Calculated properties

1. AuNiPt₈ (P4/m, No. 83): DFT (PBEsol) energy of mixing ΔE_mix (reference states: Pt₄Au and Pt₄Ni, both in space group I4/m) 1.680 meV per atom, Poisson's ratio (Voigt–Reuss–Hill average) 0.385, vL (polycrystal) 4.157 km/s, transverse wave speed cT in a polycrystalline solid 1.798 km/s, Debye temperature ΘD from the average sound velocity 246.2 K